monolayer NbOClI (NbOI$_2$ type, ordered Cl/I bridges, metals paired across the chlorine bridges), paraelectric phase, fully relaxed by DFT (PBEsol) (remark: not checked against measurements) => E$_{tot}$ − E$_{tot}$(polar) 2.29 meV per 8-atom cell